{"formula": "MnCoAlSi", "sg": "F4̄3m", "xc": "PBE", "cell volume per atom [Å3/atom]": 11}
{"formula": "Li₇Sn₂", "sg": "Cmmm", "case": "neutral antisite Li on the Sn sublattice (LiSn) (next to 13 Li and 1 Sn), supercell size: 36 atoms", "xc": "PBEsol", "near-Fermi-level density of states (DOS, window half-width ≈ 0.4 eV) [states/eV per atom]": 0.219}
{"formula": "Fe₂AsCl", "sg": "P4mm", "case": "two-dimensional crystal, layer count 2", "xc": "rev-vdW-DF2", "remark": "doubtful", "WF [eV]": 4.9}
{"formula": "CaFCl", "sg": "P6₃/mmc", "case": "(112̄0)-oriented surface, 3.9 Å thick film", "xc": "HSE06@PBE", "calculated band gap E_g [eV]": 7.3}
{"formula": "Sn₂SbGaTe₅", "sg": "P3m1", "xc": "rev-vdW-DF2", "near-Fermi-level density of states (DOS, window half-width ≈ 0.4 eV) [states/eV per atom]": 0.420}
{"formula": "L1₁-ordered PtCu", "case": "(112̄0)-oriented surface, 9.6 Å thick film", "xc": "LDA", "remark": "doubtful: it includes the strain energy of another functional's geometry", "E_surf [J m⁻²]": 2.6}
{"formula": "wurtzite GaN", "sg": "P6₃mc", "case": "neutral Ga interstitial (Gaᵢ), biaxially strained by +0.75% in the (0001) plane, cell of 36 atoms", "xc": "PBE", "largest displacement magnitude among host-lattice atoms [Å]": 0.205}
{"formula": "Cu₂GaAlO₄", "sg": "Pnnm", "case": "(001)-oriented surface, 5.8 Å thick film", "xc": "LAK", "calculated E_g^dir [eV]": 1.392}
{"formula": "NbMoAs₂", "sg": "Imm2", "case": "(100)-oriented surface, 5.0 Å thick film", "xc": "r2SCAN", "remark": "doubtful: it includes the strain energy of another functional's geometry", "E_surf [J m⁻²]": 1.6}
{"formula": "ordered GaP₀.₄As₀.₆", "sg": "Cm", "case": "neutral As vacancy (VAs) (site 2 of 3), supercell size: 30 atoms", "xc": "PBE", "average outward movement of the atoms coordinating the defect site [Å]": -0.250, "largest displacement magnitude among host-lattice atoms [Å]": 0.397}
{"formula": "Cs₇RbPb₂Cl₁₂", "sg": "R32", "xc": "PBE", "ΔH_f [eV/atom]": -1.8}
{"formula": "Zn3S2Se", "sg": "Cc", "case": "(010) surface, 11.4 Å film", "xc": "PBE+D3", "remark": "doubtful: it includes the strain energy of another functional's geometry", "E_surf [J m⁻²]": 0.7}
{"formula": "Li₂TaSbO₆", "sg": "R3", "xc": "r2SCAN", "unit-cell parameter a [Å]": 5.127, "unit-cell parameter c [Å]": 13.68}
{"formula": "ordered GaSe₀.₇₅S₀.₂₅", "sg": "P3m1", "case": "neutral Se vacancy (VSe) (site 3 of 3), 32-atom supercell, referenced to the pure elements", "xc": "r²SCAN+D4", "remark": "doubtful: it includes the strain energy of another functional's geometry", "ΔE_f [eV]": 3.3}
{"formula": "Ti₂Mo₂CN", "sg": "Imm2", "case": "(100)-oriented surface, 6.3 Å thick film", "xc": "SevenNet-0 (machine-learned potential)", "E_surf [J m⁻²]": 1.9}
{"formula": "MoTaS₃Se", "sg": "P3m1", "case": "Se-site I (ISe), 1 of 4 replaced", "xc": "PBE+D3(BJ)", "unit-cell parameter a [Å]": 3.267, "mean dopant-site bond length (CN = 3) [Å]": 2.729, "ΔV/V (per-atom volumes) [%]": 0.368}